Formula & Symmetry & System & Functional & Result \\
\hline
IrSbTe & P213 & +2% biaxial strain in the (111) plane, other dimensions held & DFT (PBEsol) & electron effective mass 1.14 electron masses \\
Ag12CuAu & Cmmm & - & DFT (PBEsol) & density of states within about 0.4 eV of the Fermi level 0.264 states/eV per atom \\